Computed values

## Hf(NH$_{2}$)Br adsorbed on the Hf/N-terminated HfN(100) surface
rev-vdW-DF2 results
remark: this method missed its lab check; the program warned about an electronic state
ΔE$_{form}$ (ref. Hf(s), HBr(g), NH$_{3}$(g), H$_{2}$(g)): -3.43 eV